DFT results

Formula; Case; Theory; Remark; Total selenium spin population [electrons]; Total silicon spin population [electrons]
Si; Se–Se defect pair (Se_Si–Se_Si), q = +1, S = 1/2, approximately D3d symmetry; DD-PBE0 on HSE06 geometries; "probably depends on the cell's size; sensitive to the k-mesh"; 0.04; 0.96